Calculated properties

* GaMgBi2 (P4/mmm): r2SCAN calculated E_gap 0.0 eV
* Fe₃Co₂Pt₄Ni (Pmm2, orthorhombic), (110)-oriented surface, 8.6 Å thick film: HSE12s calculated E_gap 0.0 eV
* Pt₄AuCu (P4/mmm, tetragonal), (110)-oriented surface, 3.9 Å thick film: r2SCAN calculated E_gap 0.0 eV
* NiAl₆ (R-3, rhombohedral): r2SCAN+rVV10 calculated E_gap 0.0 eV
* Sr₂ZnPAs (Cmc2₁, orthorhombic), (110)-oriented surface, 8.2 Å thick film: HSE06 calculated E_gap 1.6 eV
* V₂WFe (Fm-3m, cubic), (110)-oriented surface, 4.2 Å thick film: HSE12 calculated E_gap 0.0 eV
* NaRhS₂ (P-3m1, trigonal), (10-10)-oriented surface, 9.3 Å thick film: BEEF-vdW (remark: doubtful: the gap is so narrow that the bands may be crossed or inverted) calculated E_gap 0.1 eV
* La₅PAs₄ (Immm, orthorhombic), (100)-oriented surface, 8.6 Å thick film: HSE03+SOC (remark: doubtful) calculated E_gap 0.3 eV